First-principles data

PET-OMAD-S (machine-learned potential) predicts that IrRhIn₄ in P4/mmm has a B_0 of 106 GPa.

DFT-r2SCAN predicts that Nb2MoAl7Co in Cm has a B_0 of 148 GPa.

PET-OMat-S (machine-learned potential) predicts that Fe₆IrSi in R-3m has a B_0 of 154 GPa.

PET-OMAD-S (machine-learned potential) gives Y2Pt3PdSn2 in P3m1 a B_0 of 130 GPa.

PET-OMat-S (machine-learned potential) predicts that PtNiSi in P4/nmm has a B_0 of 209 GPa.

DFT-PBEsol gives Sr₂Ag₂MnO₂Se₂ in I4/mmm a B_0 of 74 GPa.

PET-OMAD-S (machine-learned potential) predicts that ZnAl₄Sb₄Te in R3m has a B_0 of 47 GPa.

DFT-PBEsol predicts that cubic potassium germanium fluoride has a B_0 of 20 GPa.

DFT-HSE06 gives Ba₂ZrO₂Se₂ in I4/mmm (with the lattice vectors of Sr₂ZrO₂Se₂) a B_0 of 103 GPa.

MACE-MPA-0 (machine-learned potential) gives MgSc₂HfO in P4/mmm a B_0 of 99 GPa.

PET-OMat-S (machine-learned potential) predicts that Cr₂FeGaN in P4/mmm has a B_0 of 155 GPa.

DFT-r2SCAN gives MgCd2Sn2Se5 in R-3m a B_0 of 62 GPa.

DFT-HSE06 predicts that BaLuTe₂Br in P4/mmm has a B_0 of 39 GPa.

PET-OMAD-S (machine-learned potential) predicts that AlSi4Mo5 in P4/mmm has a B_0 of 198 GPa.

PET-OMat-S (machine-learned potential) gives TiTaCo₂Al₄ in Pmm2 a B_0 of 139 GPa.

DFT-HSE06 gives NbCo₄Al in F-43m a B_0 of 243 GPa.

PET-MAD-S 1.6 (machine-learned potential) gives Mg₂PbSe₂Te in Cmc2₁ (remark: doubtful: it relaxed to a cell whose proportions differ from the given one's by over 8%) a B_0 of 31 GPa.

DFT-r2SCAN predicts that RaSnH₆ in R-3 has a B_0 of 28 GPa.

MACE-MPA-0 (machine-learned potential) gives Mg₂ZrNi₄Ge in P4/mmm a B_0 of 109 GPa.

MACE-MPA-0 (machine-learned potential) gives La₃Fe₂O₇ in I4/mmm a B_0 of 137 GPa.

EAM (force field) predicts that TaNi₂ in Fd-3m has a B_0 of 172 GPa.

SevenNet-l3i5 (machine-learned potential) predicts that Cd₄ZnSe₃STe in C2 (C2 ordering, 50% unlike pairs) has a B_0 of 46 GPa.

EAM (force field) predicts that Au3Pd in I4/mmm (on the lattice of Au3Cu) has a B_0 of 204 GPa.

DFT-HSE06 predicts that LaAu2Zn2 in I4/mmm has a B_0 of 85 GPa.

MACE-MPA-0 (machine-learned potential) gives Sc₃CrHf₃N₈ in R-3m a B_0 of 204 GPa.

DFT-PBEsol predicts that Ca2InSbO6 in R3 has a B_0 of 141 GPa.

DFT-PBEsol predicts that TiCu3Al2 in P63/mmc has a B_0 of 139 GPa.

MACE-MPA-0 (machine-learned potential) gives LuSbO₃ in R3m a B_0 of 85 GPa.

DFT-PBEsol gives VMoN₂ in P-6m2 a B_0 of 368 GPa.

DFT-PBEsol gives TiTaFeNi in F-43m a B_0 of 210 GPa.

DFT-r2SCAN predicts that VWMn₄ in P-3m1 (with the lattice vectors of NbWMn₄) has a B_0 of 232 GPa.

PET-OMat-S (machine-learned potential) gives BaZn₂Si in Cmcm a B_0 of 39 GPa.